Computed values

Sc3MoO6 (R-3), (11-23) surface; r2SCAN+U; surface formation energy: 1.4 J/m2
CeMgV2O8 (C2/m), (112) surface; r²SCAN (remark: perhaps lowered by a distortion); surface formation energy: 0.5 J/m2
Zr3Ti2Si3 (P63/mcm), (10-11) surface; r²SCAN; surface formation energy: 2.2 J/m2
CaY<sub>3</sub>CuAu<sub>3</sub>Si<sub>4</sub>(11-22) surface (P6<sub>3</sub>/mmc, #194); r²SCAN; surface formation energy: 1.2 J/m2
LaBi<sub>11</sub>AuTa<sub>3</sub>O<sub>28</sub>(100) surface (P1, #1); r²SCAN; surface formation energy: 0.6 J/m2
SrNdAlGeO<sub>6</sub>(11-20) surface (R3, #146); r²SCAN; surface formation energy: 1.5 J/m2
Cd₃TeSeS(112̄0) (P3m1); r2SCAN+rVV10; surface formation energy: 0.4 J/m2
K3Cu3Mo2S7 (P21), (100) surface; r²SCAN; surface formation energy: 0.1 J/m2
PtOsP<sub>8</sub>F<sub>24</sub>(11-20) surface (R3m, #160); r2SCAN+rVV10; surface formation energy: 0.1 J/m2
farringtonite (magnesium phosphate), (110) surface; r²SCAN; surface formation energy: 0.8 J/m2
Co<sub>5</sub>Rh<sub>6</sub>Si(112) surface (P4/mmm, #123); r²SCAN; surface formation energy: 2.3 J/m2
LiMg<sub>6</sub>InTe<sub>8</sub>(010) surface (Imm2, #44); r2SCAN+rVV10; surface formation energy: 0.4 J/m2
TlCO₃(113) (Cmcm); PBEsol (remark: perhaps lowered by a distortion); surface formation energy: 0.0 J/m2
Al<sub>8</sub>F<sub>25</sub>(211) surface (P-42m, #111); r²SCAN (remark: perhaps lowered by a distortion); surface formation energy: 1.1 J/m2
Zr<sub>4</sub>C<sub>2</sub>O(201) surface (C2/m, #12); r²SCAN; surface formation energy: 1.8 J/m2
Ta<sub>3</sub>Mo<sub>2</sub>Si<sub>2</sub>N<sub>8</sub>(0001) surface (P6<sub>3</sub>/mmc, #194); r²SCAN; surface formation energy: 0.1 J/m2
Ba<sub>24</sub>BeHf<sub>5</sub>O<sub>36</sub>(10-1) surface (P-1, #2); r²SCAN; surface formation energy: 0.7 J/m2
Ni20GaSn2B6 (Fm-3m), (311) surface, no spin; r²SCAN; surface formation energy: 2.4 J/m2
Sc2WO6 (P321), (10-11) surface; r²SCAN; surface formation energy: 1.1 J/m2
Mg2HfSn2Se8 (C2/m), (10-1) surface; r2SCAN+rVV10; surface formation energy: 0.5 J/m2
HfMoSi (Pnma), (210) surface; r²SCAN; surface formation energy: 2.3 J/m2
Hg<sub>2</sub>ScIn<sub>3</sub>Sn<sub>2</sub>S<sub>12</sub>(10-1) surface (C2/m, #12); r2SCAN+rVV10; surface formation energy: 0.5 J/m2
LiCuAl (Imma), (121) surface; r²SCAN; surface formation energy: 1.2 J/m2
Mg<sub>2</sub>RuO<sub>4</sub>(112) surface (P4<sub>1</sub>22, #91); r²SCAN; surface formation energy: 1.7 J/m2